r2SCAN gives Y₃Ir [Pnma, #62] a mean Bader basin volume V_Bader of Y of 22.4 Å3 and a mean Bader basin volume V_Bader of Ir of 41.4 Å3.

HSE06 gives RbPaVO₄ [Imma, #74] a calculated band gap of 2.65 eV.

r2SCAN predicts that YNi₄Cd [F4̄3m, #216] has a d_NN(Ni–Ni) of 2.44 Å, a d_NN(Ni–Cd) of 2.89 Å and a d_NN(Y–Ni) of 2.89 Å.

r2SCAN+rVV10 predicts that C₁₄H₁₄Mn₂N₂O₁₆P₂ [P1̄, #2] has an electron band mass of 2.30 mₑ.

r2SCAN predicts that Cs2Pb(TeO3)2 [R-3m] has a ΔE(VB1–VB2) of 0.72 eV.

r2SCAN predicts that TaW₂ [I4/mmm, #139] (remark: metallic, and in good metals electrons carry most of the heat) has a bulk/shear modulus ratio of 2.18, a longitudinal elastic wave velocity (v_l) of 4.95 km s⁻¹, a shear sound velocity of 2.64 km s⁻¹, a Debye velocity of 2.95 km s⁻¹, a Debye temp. of 345 K and a minimum phonon thermal conductivity of 0.88 W/(m·K).

HSE06 gives Li3Mg2NpS6 [C2/m] a calculated band gap of 1.96 eV.

r2SCAN+rVV10 predicts that Tl₃Tm₂BiTe₆ [C2/m, #12] has an electron band mass of 0.23 mₑ.

r2SCAN+U gives Sr2GaUO6 [P21/c] an electron effective mass for density of states calculations of 3.3 mₑ, a N_c at 300 K of 1.5e+20 per cm³, a ΔE to next CB (same spin) of 0.08 eV, a hole DOS effective mass of 39 mₑ, an effective valence band density of states (300 K) of 6.1e+21 per cm³ and an E(VB) − E(VB−1) in the spin channel of the valence-band maximum of 1.07 eV.

r2SCAN+rVV10 predicts that La3ScSb2 [Immm] has a reflectance at 450 nm of 38 %, a reflectance at 550 nm of 37 %, a reflectance at 633 nm of 38 % and a reflectance at 650 nm of 39 %.

r2SCAN predicts that Ni₄Sn₃Sb₉ [Cm, #8] has a d_NN(Ni–Sb) of 2.53 Å and a d_NN(Ni–Sn) of 2.57 Å.

r2SCAN gives CaPdCuSi₂ [I4̄m2, #119] an ε_2^inter(0.5 eV) of 48, an ε_2^inter(0.75 eV) of 26, an ε_2^inter(1 eV) of 21, an ε_2^inter(1.25 eV) of 19, an ε_2^inter(1.5 eV) of 12 and an ε_2^inter(2 eV) of 8.9.